{"compound": "YCoSn", "space_group": "Pnma", "method": "r²SCAN", "net magnetization [T]": 0.00, "modulus of the electron spin polarization P(E_F) [%]": 0.00, "lowest energy among non-FM spin configurations, referenced to FM [meV per magnetic atom]": -55}
{"compound": "FeAl (iron monoaluminide)", "space_group": "P4/mmm", "method": "r²SCAN", "net magnetization [T]": 0.00, "modulus of the electron spin polarization P(E_F) [%]": 0.00, "lowest energy among non-FM spin configurations, referenced to FM [meV per magnetic atom]": -180}